Calculated properties

crystal, system, functional, Wiberg bond index between Mo and the ligand's phenolic O, Wiberg bond order of the Mo–O(carboxyl) bond, lowest Mo–oxo Wiberg bond index, largest Mo=O Wiberg bond index, WBI(Mo–OH₂)
aqueous [MoO3(C7H4O3)(H2O)]²⁻, "distorted octahedral, singlet, ligand bound by 1 carboxyl O and 1 phenolic O; ligand, in any protonation state: salicylate", ωB97M-V/SMD//B3LYP-D4 with no outer waters, 0.41, 0.29, 1.45, 1.51, 0.12